| Crystal | Symmetry | Theory | Cell volume per atom [Å^3/atom] |
|---|---|---|---|
| Sn₂SbSe₂I₃ | C2/m | r2SCAN+rVV10 | 33.7 |